Compound  Space group  Case  Theory  Remark  E_f [eV]
Mo2TiWSe8  Imm2  neutral Mo_Se (site 1 of 4), 24-atom supercell, referenced to the pure elements  rVV10  doubtful: the cells may differ in a second way, such as a distortion that only some of them made, so their differences needn't come from the stated change  3.58